Simulation summary

r2SCAN + defect scattering theory run on Ta2Si (I4/mcm) (remark: not checked against measurements; this defect holds the excess only above a site fraction of about 4e-07 at 400 °C; spin-orbit coupling would change it) finished: off-stoichiometry residual resistivity coefficient per at.% Ta excess, for Ta atoms occupying Si sites at low defect concentration = 59.1 μΩ·cm